Calculated properties

When Cl atom migration along the coincidence-matched Cu(111)/TiN(111) heterointerface with N-terminated TiN (matched at 4:3 surface cells, rotated by 30°, TiN strained by -2.4% and -2.4%) is calculated with DFT (r2SCAN) (remark: this method missed its lab check; an idealized interface), the migration barrier of the pair of substitutional Cl and a vacancy on Cu sites (along [-101]) is 0.70 eV and the migration barrier of the pair of substitutional Cl and a vacancy on Cu sites (along [1-21]) is 0.70 eV.